Calculations on the band of the antisymmetric C-H stretch of CH3 bonded to N (4 modes per cell) at the reacting site after the step O-H* + O-Hf(NEtMe)3* → (O)2Hf(NEtMe)2* + HNEtMe (earlier: Hf(NEtMe)4 binds at O-H and loses NEtMe as HNEtMe) on amorphous SiO$_{2}$ slab bearing 4.1 OH per square nanometer of surface (1.5 nm² surface cell) with r²SCAN+rVV10 (remark: not checked against measurements; one small patch, and a learned potential made the glass; the product may have lower forms) yield an IR intensity per cell with the field normal to the surface of 64 km/mol.